[DFT (r2SCAN)] Ga3CoPr8 in P6_3mc: μ_net without 4f moments = 0.07 μB per formula unit, magnetic polarization J with 4f moments omitted = 0.003 T, P(EF) in % without 4f magnetic moments = 39
[DFT (r2SCAN)] Ba2SmCu3O7 in Pmmm: μ_net without 4f moments = 0.00 μB per formula unit
[DFT (r2SCAN)] Co2Tm3Ge4 in C2/m: μ_net without 4f moments = 0.00 μB per formula unit
[DFT (r2SCAN)] MnPr2BaS5 in I4/mcm: μ_net without 4f moments = 0.00 μB per formula unit